DFT results

Cu2HgO4 [I41/amd], (105) surface, ending in O over O (out of HgO3) and 3 Cu and, on the other side, ending in HgO2 (out of HgO3) over Cu
functional: r2SCAN meta-GGA
average surface energy: 0.78 J/m²
mean tensile surface stress τ (in-plane average): -0.4 N/m

AgAl$_2$CuS$_4$ [No. 121], (103) surface plane, a half-occupied layer of Ag termination above S
functional: r2SCAN meta-GGA
average surface energy: 0.54 J/m²
mean tensile surface stress τ (in-plane average): 0.6 N/m

AlNi$_2$Sc [No. 225], (111) surface plane, Sc termination above Ni and, on the other side, Ni termination above Al
functional: r2SCAN meta-GGA
average surface energy: 1.86 J/m²
mean tensile surface stress τ (in-plane average): 3.2 N/m

AlCaHSi [No. 156], (01-12) surface plane, Al termination above Si and, on the other side, H termination above Ca
functional: r2SCAN meta-GGA
average surface energy: 0.94 J/m²
mean tensile surface stress τ (in-plane average): 0.3 N/m

Ba$_{12}$Ga$_3$O$_4$ [No. 204], (110) surface plane, a half-occupied layer of Ba termination above Ba and, on the other side, a half-occupied layer of Ba termination above 2 Ba and Ba$_2$Ga$_2$O$_2$
functional: r²SCAN+rVV10
average surface energy: 0.55 J/m²
mean tensile surface stress τ (in-plane average): 0.7 N/m

O$_6$Os$_2$Rb beta-pyrochlore, (100) surface plane, RbO$_4$ termination above O and, on the other side, O termination above 2 Os
functional: r2SCAN meta-GGA
average surface energy: 1.00 J/m²
mean tensile surface stress τ (in-plane average): -0.3 N/m

BaSrCu2S2F2 [P4mm], (001) surface, ending in half a plane of Ba over 2 F and, on the other side, ending in half a plane of Ba over S
functional: r2SCAN meta-GGA
average surface energy: 0.94 J/m²
mean tensile surface stress τ (in-plane average): 0.0 N/m

La2CoIrO6 [P21/c], (001) surface, ending in La2O2 over 2 O and, on the other side, ending in 2 O over CoIr
functional: r2SCAN meta-GGA
average surface energy: 1.47 J/m²
mean tensile surface stress τ (in-plane average): 1.7 N/m

BaNb5O8 [P4/m], (001) surface, ending in Nb4O4 over BaNbO4 and, on the other side, ending in BaNbO4 over Nb4O4
functional: r2SCAN meta-GGA
average surface energy: 1.59 J/m²
mean tensile surface stress τ (in-plane average): 1.9 N/m

Ba$_3$O$_9$Rh$_2$Ru [No. 160], (01-12) surface plane, 2 O termination above BaO and, on the other side, BaO termination above Rh
functional: r2SCAN meta-GGA
average surface energy: 1.12 J/m²
mean tensile surface stress τ (in-plane average): 0.2 N/m

Ge$_2$MgY$_2$ [No. 127], (110) surface plane, 2 Mg termination above Y and, on the other side, Y termination above Ge
functional: r2SCAN meta-GGA
average surface energy: 1.46 J/m²
mean tensile surface stress τ (in-plane average): 0.9 N/m

Nb6InSb [Pm-3], (110) surface, ending in half a plane of InSb over 2 Nb
functional: r2SCAN meta-GGA
average surface energy: 2.10 J/m²
mean tensile surface stress τ (in-plane average): 3.4 N/m

ordered Ta$_{0.5}$Nb$_{0.5}$SiAs [No. 99], (100) surface plane, NbSiAs termination above TaSiAs and, on the other side, TaSiAs termination above NbSiAs
functional: r2SCAN meta-GGA
average surface energy: 1.99 J/m²
mean tensile surface stress τ (in-plane average): 0.9 N/m

Bi$_3$O$_2$Sr$_7$ [No. 139], (103) surface plane, Bi termination above Sr and, on the other side, Sr termination above SrO
functional: r²SCAN+rVV10
average surface energy: 0.62 J/m²
mean tensile surface stress τ (in-plane average): 0.6 N/m

LiRh [No. 187], (10-10) surface plane, Rh termination above Li and, on the other side, Li termination above Rh
functional: r2SCAN meta-GGA
average surface energy: 1.59 J/m²
mean tensile surface stress τ (in-plane average): 0.5 N/m

Co$_4$Ge$_6$Mn [No. 121], (101) surface plane, Co termination above Ge
functional: r2SCAN meta-GGA
average surface energy: 1.57 J/m²
mean tensile surface stress τ (in-plane average): 0.4 N/m